Calculated properties

* cubic YRhPdIn (space group #216): PET-OMat-S (machine-learned potential) lowest optical phonon at the zone centre (negative if imaginary) 89.46 cm⁻¹
* tetragonal Mg3IrAu2 (space group #123), zinc substitutional on magnesium (next to 4 Au, 4 Ir and 6 Mg), on 1 of 12 sublattice sites: PBEsol density of states within about 0.4 eV of the Fermi level 0.303 states/eV per atom
* orthorhombic PtSiS (space group #29), (100) face, 8.6 Å thick film: EV93 electron affinity 4.24 eV
* orthorhombic Hf2ZrAlN (space group #36): PET-OMAD-S (machine-learned potential) bulk modulus 134 GPa
* monoclinic MnRhCl6 (space group #5), two-dimensional (2D) nanosheet, 2 monolayers: r²SCAN electron affinity 6.52 eV
* rhombohedral In2GaP3 (space group #146): HSE06 theoretical widest gap near the Fermi level 1.527 eV, theoretical gap between filled and empty levels 1.527 eV
* Al2BAs3, slab model of the (010) surface, ~11 Å thick, indexed on the ordered crystal's axes: PBEsol+D3 electron affinity 4.11 eV
* MnAlSi (space group P4/nmm), Pb substituting for Al, 1 in 8: PBEsol substitution energy 1.89 eV